Computed values

silver(I) selenate (Ag2SeO4) in Fddd, orthorhombic, (010)-oriented surface by r2SCAN+rVV10 => surface energy per unit area 0.58 J/m²
BiPdCa in Pnma, orthorhombic, (101)-oriented surface by r²SCAN => surface energy per unit area 0.65 J/m²
NiFe3P2 in Pmc2_1, orthorhombic, (121)-oriented surface by r²SCAN => surface energy per unit area 1.53 J/m²
InAgTeSe in Cc, monoclinic, (110)-oriented surface by r2SCAN+rVV10 => surface energy per unit area 0.42 J/m²
B19 CdAu, (100)-oriented surface by r²SCAN => surface energy per unit area 0.79 J/m²
ZnNi3Ti2 in P-3m1, trigonal, (10-13)-oriented surface, non-spin-polarized by PBEsol => surface energy per unit area 2.07 J/m²
A-site-ordered perovskite Mn4Cu3BiO12, (310)-oriented surface by r²SCAN => surface energy per unit area 1.33 J/m²
Mg3Sr2H10 in C2/m, monoclinic, (100)-oriented surface, different surface termination by r²SCAN => surface energy per unit area 0.71 J/m²
skutterudite NiAs3, (100)-oriented surface, non-spin-polarized by r²SCAN => surface energy per unit area 0.63 J/m²
Al3IrZr2 in R-3m, rhombohedral, (12-32)-oriented surface by r²SCAN => surface energy per unit area 2.06 J/m²
Ru2Ba2O7 in Ima2, orthorhombic, (100)-oriented surface by r²SCAN => surface energy per unit area 0.80 J/m²
AlNiNb in Amm2, orthorhombic, (111)-oriented surface by r²SCAN => surface energy per unit area 2.47 J/m²
La2SrTe4 in I-42d, tetragonal, (213)-oriented surface by r²SCAN => surface energy per unit area 0.53 J/m²
Sr3SnS4 in Pmmm, (102) surface by r²SCAN => surface energy per unit area 0.38 J/m²
BeLiSb in P6_3mc, hexagonal, (10-12)-oriented surface by r²SCAN => surface energy per unit area 0.78 J/m²
Mg5SrP4 in P-3m1, trigonal, (10-11)-oriented surface by r2SCAN+rVV10 => surface energy per unit area 0.86 J/m²
Pt2Rh7 in P-31m, trigonal, (10-10)-oriented surface by r²SCAN => surface energy per unit area 2.53 J/m²
In5Mg7 in P4/mmm, tetragonal, (103)-oriented surface by r²SCAN => surface energy per unit area 0.66 J/m²
NiAsO3 in P-31m, trigonal, (10-13)-oriented surface by r2SCAN+U => surface energy per unit area 0.93 J/m²
AlNi4Fe3 in I4/mmm, tetragonal, (001)-oriented surface by r²SCAN => surface energy per unit area 2.40 J/m²
BeRe2 in I4/mcm, tetragonal, (321)-oriented surface by r²SCAN => surface energy per unit area 3.89 J/m²
nickel orthotitanate (Ni2TiO4) in Fd-3m, cubic, (310)-oriented surface by r2SCAN+U => surface energy per unit area 1.79 J/m²
TaLiO2 in P6_3/mmc, hexagonal, (0001)-oriented surface by r²SCAN => surface energy per unit area 1.14 J/m²
CoMoP in Pnma, orthorhombic, (012)-oriented surface by r²SCAN => surface energy per unit area 2.36 J/m²